Simulation summary

* hydroxylated anatase TiO2(001) at a terminal OH coverage of 4.7 nm⁻², surface Ti atom (bonded to 5 O, and to Cl of the adsorbate; 1.6 Å below the adsorbate-free surface's top heavy atom) beside intact adsorbed SiH2Cl2, at a coverage of 0.78/nm²: r2SCAN ΔSCF on r2SCAN+rVV10 geometries (remark: its lab check passed, but had no case like this; the real surface's full reconstruction is left out; partly dissociated, with a bond stretched by over 18%; its calibration, in a metal, may not carry over; less sure for a transition metal in a compound) E_B(Ti 2p3/2) (adsorbate-free surface E_vac = 0, calibrated to one experimental line) 463.43 eV